Task: estimate the r2SCAN meta-GGA result for zinc-blende SiC (3C, F-43m) with 3.12% Ga substitution on the C sublattice (1.5×10²¹ dopants/cm³) (periodic neutral impurities, r2SCAN lattice of the undoped host, spin-orbit coupling neglected) (remark: not checked against measurements; one dopant per cell can't show mixed charge states).
Answer: number of free charge carriers in the host bands per impurity atom 0.00

Task: estimate the LAK on r2SCAN geometries result for ZnO (P63mc) with Ca on 6.25% of the Zn sites (2.6×10²¹ cm⁻³) (periodic array of neutral dopants, at the undoped r2SCAN lattice, no spin-orbit coupling) (remark: not checked against measurements).
Answer: number of free charge carriers in the host bands per impurity atom 0.00